Q: What does rev-vdW-DF2 with HSE06 band edges give for Cr_i in rhombohedral yttrium oxide fluoride (atoms exchanged with reservoirs of the pure elements) (remark: a lower state may be missing; not checked against measurements)?
A: The defect formation energy at mid-gap is 3.89 eV and the most stable charge state with the Fermi level at midgap is 2 e.

Task: estimate the ωB97X-D3(BJ) result for the reactant complex of the gas-phase ligand exchange PtHF5 + BH3 → PtH2F4 + BH2F (triplet).
Answer: B–F distance (bond formed in the reaction) 1.38 Å and bond order (Mayer) of the B–F bond formed on going from reactants to products 0.91

Q: What does r²SCAN+rVV10 with HSE06 band edges give for Ru_i in zinc-blende cadmium(II) telluride (F-43m, no. 216) (remark: a lower state may be missing; spin-orbit coupling matters here, and is left out; less sure for a partly filled d or f shell)?
A: The (2+/1+) double donor level above the valence band is 0.31 eV, the (2+/1+) double donor level below the conduction band is 1.27 eV, the (1+/0) donor level above the valence band is 1.11 eV and the (1+/0) donor level below the conduction band is 0.46 eV.

Task: estimate the r²SCAN result for an In atom (bonded to 6 O at 2.07 to 2.44 Å) in amorphous 1:2:1 indium-gallium-zinc oxide (pristine structure from quench run 8) (remark: such values missed their lab check, which had only other elements; a learned potential made the glass; the sign means little, as η is near 1).
Answer: quadrupole coupling constant C_Q of ¹¹⁵In -125 MHz and EFG tensor asymmetry 0.92

Task: estimate the r²SCAN result for an O atom (bonded to 3 In; 3.11 Å from the defect) at interstitial H (charge -1; as H on metal; nearest metals Zn at 1.6 Å, In at 2.3 Å, In at 2.6 Å, Zn at 3.7 Å and Ga at 3.7 Å) in amorphous In-Ga-Zn oxide (In:Ga:Zn = 3:1:1) (remark: such values missed their lab check; a learned potential made the glass; usually not the lowest form at this charge; includes a lasting rearrangement of the glass).
Answer: ¹⁷O quadrupolar coupling constant C_Q 4.00 MHz and EFG tensor asymmetry 0.82

Q: What does DD-PBE0 on HSE06 geometries give for As_Ga–Ga_As in zinc-blende gallium monoarsenide (charge +1, spin 1/2, about Cs symmetry, nucleus: Ga with 1 Ga at 2.39 Å and 3 As at 2.45 to 2.47 Å, 2.39 Å from the atom with the most spin) (remark: probably depends on the cell's size; sensitive to the k-mesh; rough, as it's sensitive to the k-mesh; the isotropic part lacks core polarization)?
A: The A_iso(⁶⁹Ga) is -43.7 MHz and the axial hyperfine coupling constant b of ⁶⁹Ga (with A∥ = a + 2b) is -0.62 MHz.

Q: What does r²SCAN ΔSCF give for an In atom (with a share of the trapped electrons; neighbours O at 2.06, 2.06, 2.15 and 2.41 Å; nearest metal In at 2.83 Å; 4.22 Å from the defect) at interstitial H (charge -1; as a hydroxyl; nearest metals In at 2.6 Å, In at 3.0 Å, In at 3.0 Å, In at 3.3 Å and In at 3.3 Å) in amorphous oxide of In and Zn in the atomic ratio 5:1 (remark: not checked against measurements; a learned potential made the glass; the structure isn't a minimum in HSE06; it may ionize in a larger cell; metals trap two of the electrons, and in HSE06 such forms are almost never as stable as charge +1; includes a lasting rearrangement of the glass; without the cell's charged background, about 0.2 eV higher per unit of positive charge)?
A: The EB(In 3d) − ⟨EB(In 3d, defect-free film)⟩ is -0.55 eV.

Q: What does HSE06-D3(BJ)//r²SCAN+rVV10 give for the ligand transfer F* + BBr3 → Br* + BFBr2, which hands Br to a top In atom (originally bonded to 6 F) on InF3(01-12) (1.17 nm² cell) (remark: r2SCAN+rVV10 missed its lab check on barriers; a more strongly bound state lies off this path; includes a rearrangement after desorption; no saddle was found)?
A: The highest overall barrier between any state and a later state, with the desorption step counted is 0.43 eV.